Calculated properties

Compound	Symmetry	Case	Method	Result
spinel MnFe₂O₄	-	(100) face, terminated by a half-occupied layer of Mn, with 2 O beneath, from the bulk band edges	HSE06	CBM depth below vacuum 3.81 eV
hexagonal La(OH)₃	No. 176	(101̄0) face, O-terminated, with 2 H beneath, from the bulk band edges	r2SCAN	VBM depth below vacuum 5.73 eV